Sn₂PS (space group P4/mmm) by r²SCAN → net magnetic moment μ 0.00 μ_B/atom
RbAgSm2S4 (space group Cmcm) by PBE (remark: 4f moments left out) → net magnetic moment μ 0.00 μ_B/atom
AuTeBr₇ (space group P1) by rev-vdW-DF2 → net magnetic moment μ 0.00 μ_B/atom
NiVO(OH)₄·H₂O (space group P1) by r²SCAN+U+rVV10 → net magnetic moment μ 0.00 μ_B/atom
K₄MgAs₂ (space group P4̄m2) by PBE → net magnetic moment μ 0.00 μ_B/atom
K2MnTiSe4 (space group I-4) by r²SCAN → net magnetic moment μ 0.00 μ_B/atom
PdCrCl₆ (space group R3) by r²SCAN+U (remark: the magnetic order is undecided) → net magnetic moment μ 0.25 μ_B/atom
AcB₂Cl (space group I4/mmm) by r²SCAN+rVV10 → net magnetic moment μ 0.00 μ_B/atom
La2MgAl3 (space group R-3m) by r²SCAN → net magnetic moment μ 0.00 μ_B/atom
CsMn4O8 (space group C2/m) by r²SCAN+U (remark: the magnetic order is undecided) → net magnetic moment μ 0.38 μ_B/atom
CoBe₂ (space group P6₄22) by r²SCAN → net magnetic moment μ 0.10 μ_B/atom
RbNaCu2Se4 (space group P4/m) by r²SCAN → net magnetic moment μ 0.00 μ_B/atom